DFT results

Q: What does DFT-r2SCAN give for MgZnTa4O12(010) in Cmmm, no. 65?
A: The valence band maximum below the vacuum level is 7.99 eV.

Task: estimate the DFT-HSE06 result for Cd2Nb2O7 in Ima2.
Answer: theoretical band gap 3.56 eV

Task: estimate the r2SCAN+rVV10 result for Rb4NaVWO4F8 in Cm, no. 8.
Answer: hole polaron level above the VBM 2.72 eV and self-trapping energy E_ST of a hole 1.15 eV

Q: What does DFT-r2SCAN give for KNaLa2V2O8 in P21/m, no. 11?
A: The magnetization M is 0.00 μB per atom.

Q: What does r2SCAN+U give for the (100) surface of Dy2Mn3Sb3O14 in C2/m?
A: The adsorption energy E_ads of H2O on a surface metal or metalloid cation is -0.90 eV, the adsorption energy E_ads of NH3 on a surface metal or metalloid cation is -0.86 eV and the relative energy of adsorption ΔE_ad(H2O) − ΔE_ad(NH3) at a surface metal or metalloid ion is -0.04 eV.

Task: estimate the DFT-r2SCAN result for the (0001) surface of LaCu2Si in P63/mmc.
Answer: surface energy γ 1.10 J m-2

Q: What does DFT-r2SCAN give for Ba4Ta6O19 in I23, no. 197?
A: The calculated density is 7.24 g cm⁻³, the energy above the lowest-energy combination of other phases is 38 meV/atom and the cohesive energy per atom is 7.04 eV atom⁻¹.

Task: estimate the r2SCAN+U result for LiBiNi30O32 in P4/mmm, no. 123.
Answer: shear modulus G 101 GPa and elastic modulus 260 GPa